First-principles data

isolated neutral Fe–Re diatomic system, lowest-energy electronic solution found, vs. two non-interacting atoms / scalar-relativistic Hartree-Fock (remark: not checked against measurements) / pair potential V(r) at r = 0.3 Å 10664.8 eV / pair potential V(r) at r = 0.35 Å 7063.5 eV / pair potential V(r) at r = 0.4 Å 4774.0 eV / pair potential V(r) at r = 0.45 Å 3325.7 eV / pair potential V(r) at r = 0.5 Å 2382.7 eV / pair potential V(r) at r = 0.6 Å 1286.4 eV
isolated neutral Mg–Ag diatomic system, lowest-energy electronic solution found, vs. two non-interacting atoms / scalar-relativistic PBE0 (remark: not checked against measurements) / pair potential V(r) at r = 1.8 Å 2.664 eV / pair potential V(r) at r = 2 Å 0.635 eV / pair potential V(r) at r = 2.2 Å -0.298 eV / pair potential V(r) at r = 2.4 Å -0.678 eV